Calculated properties

ordered Cs0.2K0.4Na0.4H (C2/m) was studied in SOGGA, where its electron effective mass equals 0.58 m0. BAl2N3 (Imm2) was studied in r2SCAN+D3(BJ)-ATM, where its V/N equals 9 A^3/atom. Within PBEsol, Ta2NbPt (P4/mmm) (remark: without LO-TO splitting) is found to have a highest optical phonon frequency at Γ of 222 1/cm. Within HSE06, GeTa3C3Sn (Amm2) is found to have a calculated bandgap energy of 0.0 eV. PbIn4P4Se (R3m) (on the lattice of CdIn4P4Se) was studied in PBEsol (remark: without LO-TO splitting), where its highest optical phonon frequency at Γ equals 334 1/cm. Within PBEsol, AgPtCu (P4/nmm) is found to have a lowest Γ-point phonon frequency excluding acoustic modes (imaginary reported as negative) of 65.28 1/cm. Ni2AuIn (P4/mmm) was studied in HSE06, where its B0 equals 157 GPa. Fr2MnI2Cl4 (I4/mmm) (+1% biaxial strain in the (001) plane, other dimensions held) was studied in HSEsol, where its magnetization M equals 0.3 Bohr magnetons per atom.